crystal & symmetry & case & theory & ΔE_f [eV] \\
\hline
smithsonite (CO₃Zn) & R3̄c & neutral C self-interstitial, 40-atom cell, from the pure elements & MACE-MPA-0+D3(BJ) (machine-learned potential) & 4.43 \\